First-principles data

compound & symmetry & method & remark & result & lab value \\
\hline
metacinnabar (HgS) & - & PBEsol & - & polycrystalline longitudinal sound velocity 3.279 km/s; v$_t$ (polycrystal) 1.449 km/s; Debye characteristic temperature from elastic data 165.3 K & HgS (cinnabar, P3121): longitudinal speed of sound = 2.4 km/s, transverse speed of sound = 1.27 km/s; HgS (phase not stated): Debye temperature = 152 K (calorimetric, extrapolated to 0 K) \\
cubic Rh1 Sr2 & Fm$\bar{3}$m & WC & doubtful: it includes the strain energy of another functional's geometry & formation enthalpy -0.09 eV atom⁻¹ & - \\